[LDA] Ag2Sb2TeSe3 [I4/mmm] (remark: doubtful: it includes the strain energy of another functional's geometry): heat of formation = -0.07 eV atom⁻¹
[rev-vdW-DF2] H2NiO2 [P-3m1], N substituting for O, under +0.75% of biaxial strain in the (0001) plane, 5.56% N: a-axis lattice constant = 3.166 Å, cell parameter along the c axis = 4.433 Å, average distance from the dopant atom to the nearest neighboring atom = 1.033 Å, change in cell volume per atom = 0.371 %
[r²SCAN+D3(BJ)] Mg3STe2 [P-3m1, trigonal], (11-20)-oriented surface, slab thickness = 10.0 Å: CBM depth below vacuum = 3.83 eV
[PBE+D3(BJ)] Mo3S4Se2 [Cm, monoclinic], 2D sheet, 1-layer: cleavage energy Ecl = 0.51 J/m^2
[HSE06@PBE] 3R-molybdenum(IV) sulfide, 2D sheet, 2 layers thick (remark: doubtful: the step to a band edge, which was taken from another method's bands, may not hold here): theoretical minimum direct band gap = 2.358 eV
[WC] ordered W0.5Mo0.5Se2 [Pmmn, orthorhombic], 2D sheet, 3 layers thick: CBM depth below vacuum = 4.01 eV
[PET-OMAD-S (machine-learned potential)] rhombohedral Bi [R-3m], (11-20) surface, 11.5 Å film: surface energy σ = 0.53 J/m^2; vs experiment: Bi (phase not stated): mean surface energy = 0.55 J/m² (523 K, approximate value)
[MS2] Cs6Cl5Br [Cmmm, orthorhombic], Se_Cl center (site 2 of 3), 10% Se doping: total spin moment per cell = 1 μB, largest on-site spin moment = 0.500 μB
[GGA-PBEsol] LuOs2Si2 [I4/mmm, tetragonal], (100)-oriented surface, slab thickness = 4.1 Å: mean nearest-neighbor separation = 2.506 Å, film thickness (nucleus to nucleus) = 2.912 Å, closest atom–atom distance = 2.427 Å
[LAK] M'-lutetium tantalate [P2/c, monoclinic]: theoretical band gap Eg = 4.72 eV
[GGA-PBE] AuCuFe2Bi2 [P-4m2, tetragonal], (001)-oriented surface, slab thickness = 7.6 Å: work function Φ = 3.83 eV
[AM05] NaLiVBiO6 [R3, rhombohedral] (remark: doubtful): harmonic average of the effective mass of holes over crystal directions = 1.964 m₀
[LDA] Li6FeNiN4 [I222, orthorhombic], neutral H_i center, periodic cell with 24 atoms: electronic DOS in a window of about ±0.4 eV centered on the Fermi energy = 0.339 states/eV per atom, spin polarization P close to the Fermi level = 13.94 %, total spin moment per cell = 3.041 μB, largest on-site spin moment = 1.885 μB
[r²SCAN+D3(BJ)-ATM] ordered NbBr1.5Cl2.5 [P1, triclinic]: average volume per atom = 26.6 A^3/atom
[PET-OMAD-S (machine-learned potential)] tetratantalum hafnium pentacarbide (HfTa4C5) [C2/m, monoclinic], (100)-oriented surface, slab thickness = 9.1 Å: surface energy σ = 3.89 J/m^2
[TPSS] Al4AsSb3 [Cm], (010) surface, 8.6 Å film (remark: doubtful: it includes the strain energy of another functional's geometry): surface energy σ = 0.54 J/m^2
[PBE+D3(BJ)] 6R-tantalum(IV) sulfide, 2D sheet, 1-layer: cleavage energy Ecl = 0.68 J/m^2
[GGA-PBE] CaMgF4 [Pmmn, orthorhombic]: volumetric mass density = 3.195 g/cm^3, mean nearest-neighbor separation = 2.165 Å, a-axis lattice constant = 3.825 Å, cell parameter along the b axis = 5.248 Å, cell parameter along the c axis = 7.271 Å, Mg–neighbour distance averaged over the 8 closest atoms = 2.219 Å
[GGA-PBEsol] Zr2Ag [I4/mmm], (001) surface, 17.9 Å film: surface energy σ = 2.45 J/m^2
[GGA-PBEsol] ordered Ti0.5Zr0.5N [P4/mmm, tetragonal], (110)-oriented surface, slab thickness = 6.6 Å (remark: doubtful): electronic DOS in a window of about ±0.2 eV centered on the Fermi energy = 0.429 states/eV per atom
[LDA] Co2Pd [P-3m1, trigonal], Ni_Co center, substitution level 1/18: a-axis lattice constant = 2.563 Å, cell parameter along the c axis = 6.148 Å, average bond length at the dopant site (12 nearest neighbors) = 2.533 Å, change in cell volume per atom = -0.033 %
[optB88-vdW] cubic potassium antimonide [Fm-3m, cubic], (110)-oriented surface, slab thickness = 8.7 Å: E_vac − E_VBM = 2.21 eV; vs experiment: K3Sb (phase not stated): ionisation energy = 2.6 eV (film, photoelectric threshold energy, photoemission threshold)
[HSE06@PBE] PtPdSe4 [P21/c, monoclinic]: theoretical band gap Eg = 0.75 eV
[LDA] zincblende Si0.5Ge0.5 [F-43m, cubic], (110)-oriented surface, H-terminated 15.7 Å slab (remark: doubtful: it includes the strain energy of another functional's geometry): E_surf with the bulk solid and H2 molecules as reference states = 0.106 J/m^2
[LDA] zincblende cadmium selenide [F-43m, cubic], (110)-oriented surface, slab thickness = 6.6 Å: CBM depth below vacuum = 4.53 eV; vs experiment: CdSe (wurtzite, P63mc): electron affinity = 4.95 eV (300 K)
[GGA-PBE] PtCdPb [P4/nmm], (100) surface, 14.2 Å film: surface energy σ = 0.52 J/m^2
[r²SCAN] Cd3S2Se [I-4m2], P substituting for Se, 1 in 5: total spin moment per cell = 1 μB, largest on-site spin moment = 0.249 μB
[GGA-PBEsol] ordered Ga0.75Al0.25N [Pm, monoclinic]: average volume per atom = 11.1 A^3/atom
[r²SCAN+rVV10] BiFe2AlO6 [R3], neutral Bi vacancy, 40-atom cell, from the pure elements (remark: doubtful: it includes the strain energy of another functional's geometry): energy of formation = 3.85 eV
[revTPSS] Ti6TaNbSi8 [Cmmm] (remark: doubtful: it includes the strain energy of another functional's geometry): heat of formation = -0.60 eV atom⁻¹
[r²SCAN] PtTe [R-3m] (remark: doubtful: it includes the strain energy of another functional's geometry): heat of formation = -0.40 eV atom⁻¹
[r²SCAN] CsCrS2 [R-3m, rhombohedral], Br_S center, substitution level 1/14: a-axis lattice constant = 3.758 Å, cell parameter along the c axis = 23.27 Å, average bond length at the dopant site (3 nearest neighbors) = 2.762 Å, change in cell volume per atom = 2.565 %